First-principles data

amorphous SiO2 with 4.1 OH/nm², p-toluidine adsorbed, 1.45 nm² cell | r2SCAN+rVV10 (remark: one patch of a glass that a learned potential made; the slab has a lower form) | change in the cell's dipole moment on adsorption (positive if its positive end points outward) 0.04 e Å | ΔE_ZPE of adsorption 0.07 eV | harmonic ΔS of adsorption at 250 °C and 1 bar -200 J/(mol K)